DFT results

Task: estimate the LDA (VWN) result for Pt substituting for Ni (next to 12 Ni) in Ni7Sn (space group Fm-3m) (1 in 28) (remark: doubtful).
Answer: net spin magnetic moment per cell 6.817 μ_B

Q: What does DFT-PBEsol give for a potassium atom occupying a strontium lattice site in orthorhombic perovskite SrSnO<sub>3</sub> (space group Pnma, #62) (1 in 8)?
A: The substitution energy is 4.85 eV.

Q: What does r²SCAN+rVV10 give for MnFeB3 (space group Cmcm)?
A: The net magnetization is 0.80 Bohr magnetons per atom.

Task: estimate the MACE-MPA-0 (machine-learned potential) result for the (110) Co<sub>3</sub>CuAl<sub>4</sub> surface (space group P2/m, #10) (11.5 Å film).
Answer: surface energy 1.79 J/m^2

Q: What does HSE03 give for the (001) La<sub>2</sub>Au surface (space group Pnma, #62) (14.1 Å film)?
A: The vacuum work function is 2.51 eV.

Task: estimate the r²SCAN+rVV10 result for the (100) BaLaNO surface (space group Pca2<sub>1</sub>, #29) (11.1 Å film).
Answer: VBM depth below vacuum 2.10 eV

Q: What does DFT-r2SCAN give for the (100) SrAg<sub>2</sub>GeSi surface (space group I4mm, #107) (4.4 Å film)?
A: The mean distance to the closest neighbouring atom is 2.584 Å, the z<sub>max</sub> − z<sub>min</sub> of the slab's atomic positions is 3.054 Å and the minimum nearest-neighbour distance is 2.374 Å.

Q: What does MACE-MPA-0 (machine-learned potential) give for a neutral hydrogen-site vacancy (14-fold site) in Sr<sub>7</sub>H<sub>12</sub>Br<sub>2</sub> (space group P-6, #174) (63-atom cell, from the pure elements)?
A: The E<sub>f</sub> is 1.10 eV.

Task: estimate the DFT-PBEsol result for TiCuAl2 (space group R-3m).
Answer: DOS within ~0.4 eV of E<sub>F</sub> 0.741 states/eV per atom

Task: estimate the BLYP result for the (11-20) CdZn<sub>2</sub>S<sub>3</sub> surface (space group R3m, #160) (7.8 Å film).
Answer: VBM depth below vacuum 5.66 eV

Task: estimate the rev-vdW-DF2 result for Ce<sub>2</sub>GeBr<sub>2</sub> (space group P-3m1, #164).
Answer: net magnetization 0.36 Bohr magnetons per atom

Q: What does rev-vdW-DF2 give for the (010) Cd<sub>2</sub>HgTe<sub>3</sub> surface (space group Cmc2<sub>1</sub>, #36) (11.9 Å film) (remark: doubtful: it includes the strain energy of another functional's geometry)?
A: The surface energy is 0.26 J/m^2.